Simulation summary

We ran r²SCAN+D4 on AsF₅ (No. 194) (species: F2) and found that its mean energy to give off all its F2 is 5.36 eV per molecule and its mass that it can give off as F2 is 55.9 %.